Simulation summary

When AuCuHf (P4/nmm) (with the lattice vectors of HfPdCu) is calculated with HSE06 hybrid DFT, the average DOS within approximately ±0.2 eV of the Fermi level is 0.266 states/eV per atom.